DFT results

| Formula | System | Functional | Remark | IR intensity per cell with the field normal to the surface [km/mol] |
|---|---|---|---|---|
| OH-terminated α-cristobalite SiO$_{2}$(101) with 4.9 single Si-OH groups per nm² | band of the O-H stretch of hydrogen-bonded OH bonded to Hf and Si (one mode per cell) at the reacting site before the step O-HfCl3* + iPrOH → O-HfCl2(OiPr)* + HCl (earlier: HfCl4 binds at O-H and loses Cl as HCl), 1.6 nm² cell | r²SCAN+rVV10 | not checked against measurements | 0.4 |